With PBEsol, we obtain for a Ta dopant on a U site (Ta_{U}) in USiS [P4/nmm, #129] (1 in 8) a D(E) averaged from about 0.4 eV below to about 0.4 eV above E_F of 1.450 states/eV per atom, a spin polarization P close to the Fermi level of 50.17 %, a total magnetic moment per cell of 12.18 Bohr magnetons and a largest atomic spin magnetic moment of 1.682 Bohr magnetons.
With TM, we obtain for the (11-20) surface of PtAuAg2 [R-3m] (8.4 Å film) (remark: doubtful) a D(E) averaged from about 0.2 eV below to about 0.2 eV above E_F of 0.601 states/eV per atom.
With r2SCAN, we obtain for Ti₄In₂CO [P-3m1, #164] a D(E) averaged from about 0.4 eV below to about 0.4 eV above E_F of 0.530 states/eV per atom.
With r2SCAN, we obtain for the (1 0 1) MgLa₂N₂ surface [I4/mmm, #139] (10.8 Å film) a theoretical bandgap energy of 0.0 eV.
Calculations on a Li dopant on a Cu site (Li_{Cu}) in chalcopyrite copper gallium telluride (1 in 8) with PET-MAD-S 1.6 (machine-learned potential) yield a substitution energy of -1.6 eV.
Calculations on the (1 1 0) Pb₃Sn₃SeTe₅ surface [P2/m, #10] (11.6 Å film) with HSE06 yield an IP of 4.6 eV.
Calculations on V₂PdAgS₄ [P-3m1, #164] with PET-OMat-S (machine-learned potential) yield an E_f of -0.7 eV per atom.
With r²SCAN+SOC, we obtain for a neutral vacant Al site (Va_{Al}) in Zr₃IrRhNiAl₃ [P3, #143] (27-atom cell, from the pure elements) (remark: doubtful: it includes the strain energy of another functional's geometry) a formation energy of 2.9 eV.
Calculations on ScFe₂GeC [Cmcm, #63] with r2SCAN yield an E_f of -0.3 eV per atom.
With PBEsol+DMFT, we obtain for a Cd dopant on a Pd site (Cd_{Pd}) (6-fold site) in BaPd₅ [P6/mmm, #191] (1 in 30) a maximum PM-phase persistent d-shell moment of 0.075 Bohr magnetons and a maximum short-time (τ = 0) d-shell moment of 0.613 Bohr magnetons.
Calculations on the (0 0 1) ScZnSn surface [Pnma, #62] (12.3 Å film) with PBEsol yield a D(E) averaged from about 0.2 eV below to about 0.2 eV above E_F of 0.537 states/eV per atom.
Calculations on V₂WRh [P4/mmm, #123] with PBEsol yield a V/N of 14 Å³/atom.